According to optB88-vdW//rev-vdW-DF2, the reaction Co(iPr-dad)2* → Co(CH3CH(CH3)NCHCNCH(CH3)CH3)(iPr-dad)* + H* on Si-terminated CoSi2(111) precovered with 6.1 H per nm² (1.49 nm² cell, iPr-dad: 1,4-diisopropyl-1,4-diazabutadiene) (remark: the same calculation in rev-vdW-DF2 missed its lab check on clean surfaces' barriers) has an energy barrier for the surface reaction from the adsorbed initial state of 1.28 eV and an ETS(covered) − ETS(clean), both relative to the gas phase of 0.46 eV.

According to rev-vdW-DF2, the elementary step RhCl(CO)2* → Rh(CO)2* + Cl* on Zn-covered Rh(111) with 15.9 preadsorbed Zn atoms per nm² (cell cross-section 1.01 nm^2) (remark: this method missed its lab check on clean surfaces' barriers; it may split as it lands) has an energy barrier for the surface reaction from the adsorbed initial state of 0.06 eV.

At the RPBE//rev-vdW-DF2 level, the decomposition SiI2OCH(CH3)2* → CH3CH(CH3)O* + SiI2* on Si/Ti-terminated C54-structured TiSi2(131) (axes a < b < c) (remark: further bonds break past the saddle) shows an energy barrier for the surface reaction from the adsorbed initial state of 0.46 eV.

According to optB88-vdW//rev-vdW-DF2, the surface reaction AlHCl2_ads → AlHCl_ads + Cl_ads on RuAl(110), Al/Ru termination (remark: the same calculation in rev-vdW-DF2 missed its lab check) has an energy barrier for the surface reaction from the adsorbed initial state of 0.17 eV and an energy of the activated complex relative to the reactant in the gas phase of -2.66 eV.

According to RPBE//rev-vdW-DF2, the dissociation of adsorbed H2O into adsorbed OH and H on Mo(321) with 1.2 preadsorbed ethylbenzene molecules per nm² (1.67 nm² cell, PhEt: ethylbenzene) has an energy barrier for the surface reaction from the adsorbed initial state of 0.66 eV and a reverse reaction barrier with respect to separately adsorbed products of 2.35 eV.

According to optB88-vdW//rev-vdW-DF2, the reaction SiCl4* → SiCl3* + Cl* on Co/Si-terminated CoSi(100) precovered with 1.3 iPr-amd per nm² (1.56 nm² cell, iPr-amd: N,N'-diisopropylacetamidinate) (remark: the same calculation in rev-vdW-DF2 missed its lab check on clean surfaces' barriers; DFT didn't follow the whole path) has an energy barrier for the surface reaction from the adsorbed initial state of 0.51 eV.

According to RPBE//rev-vdW-DF2, the Hf(HI)NI2* fragmentation step giving HfNI2* + HI* on a HfN(100) slab with an Hf/N mixed termination (remark: freeing the products takes more than this barrier; a reactant or product has no intact minimum) has an energy barrier for the surface reaction from the adsorbed initial state of 0.15 eV.

At the RPBE//rev-vdW-DF2 level, the reaction Al(N(CH3)2)(acac)* → Al(acac)* + N(CH3)2* on Al-terminated Ni2Al3(10-11) (acac: acetylacetonate) shows an energy barrier for the surface reaction from the adsorbed initial state of 0.81 eV.